DFT results

At the r2SCAN meta-GGA level, a Mn_Fe center (8-fold site) in tetragonal Ti3VFe4 [#123] (1 in 16) (remark: doubtful) shows a lattice constant a of 2.976 Å, a lattice constant c of 11.97 Å, a mean distance from the doped site to its 8 nearest neighbours of 2.583 Å and a change in volume per atom of -0.400 %.

According to HSEsol, triclinic ZnAlGaSeTe3 [#1] has a volume of 28.2 Å³/atom.

According to r2SCAN meta-GGA, a Mg_Si center in B20 NiSi [#198] (1 in 16) has a density of states within about 0.4 eV of the Fermi level of 0.295 states/eV per atom.

At the PET-MAD-S 1.6 (machine-learned potential) level, rhombohedral Y4C2Te [#166] shows a shear modulus (Hill average) of 37.34 GPa, a Young's modulus (Hill average) of 93.16 GPa, an elastic constant C11 of 127.1 GPa, an elastic constant C12 of 23.72 GPa, an elastic constant C13 of 29.33 GPa and an elastic constant C33 of 135.3 GPa.

At the DFT (PBEsol) level, the (110) surface of Ba2Ta2O7 [C2/m] (12.4 Å film) shows an ionization energy of 6.14 eV.

At the HSE06 hybrid DFT level, a Ni_Pd center (site 1 of 5) in tetragonal CrPd14Ag [#123] (1 in 28) (remark: doubtful) shows a net spin moment of the cell of 1.125 μB.

At the DFT-LDA level, tetragonal Hf4FeSi [#124] shows a calculated band gap of 0.00 eV.

According to DFT (PBEsol), orthorhombic CaCdOS [#25] has a mean electron mass of 0.13 m_e.

At the HSE12s level, monoclinic Y6P5As [#12] shows a density of states within about 0.4 eV of the Fermi level of 0.057 states/eV per atom.

At the HSE06 hybrid DFT level, the (001) facet of orthorhombic Cu2In [#63] (8.5 Å film) (remark: doubtful: it includes the strain energy of another functional's geometry) shows a surface energy of 0.91 J/m2.

At the r2SCAN meta-GGA level, Mn2FeB2 [P4/mbm] shows a net moment of 1.31 μB/atom.

At the r2SCAN meta-GGA level, a neutral Ag vacancy in LiSr2AgO4 [P4/mmm] (32-atom cell, from the pure elements) shows a defect formation energy of 3.96 eV.

According to rVV10, a S_Cl center (site 2 of 3) in triclinic TiN3Cl3 [#2] (1 in 12) has a net spin moment of the cell of 1 μB and a largest spin moment on one atom of 0.557 μB.

At the r2SCAN meta-GGA level, EuGe2-type BaSi2 shows a density of states within about 0.4 eV of the Fermi level of 0.285 states/eV per atom.

According to WC, an Y_Sr center in rhombohedral Sr2CaAl9 [#166] (1 in 8) has a density of states within about 0.4 eV of the Fermi level of 0.422 states/eV per atom.

At the DFT (PBEsol) level, rhombohedral BiAs3 [#166] shows a density of states within about 0.2 eV of the Fermi level of 0.157 states/eV per atom.